monoclinic HfO2 (P21/c), Lu on Hf's site, charge +1, spin 1, about C1 symmetry, nucleus: O with 2 Hf at 2.10 to 2.27 Å and 1 Lu at 2.25 Å, 2.82 Å from the atom with the most spin by DD-PBE0 on HSE06 geometries (remark: a lower, rearranged state exists) → isotropic ¹⁷O hyperfine coupling a -23.2 MHz, axial ¹⁷O hyperfine coupling b (A∥ = a + 2b) -56.3 MHz, quadrupole coupling eQVzz/h of ¹⁷O -13.3 MHz, net spin on the atom (in its Voronoi cell) 0.779 electrons